DFT results

GAM gives a thin film exposing the (100) face of Ca2Ir2In (slab thickness of about 10 Å, surface indexed in the ordered cell) a density of states within about 0.2 eV of the Fermi level of 0.510 states/eV per atom.